Within PBEsol+DMFT, SrCu2O4 (strontium copper oxide) (I4_1/a, #88) is found to have a largest persistent d-electron local moment in the paramagnet of 0.000 μB and a maximum instantaneous local moment of a d shell of 0.833 μB.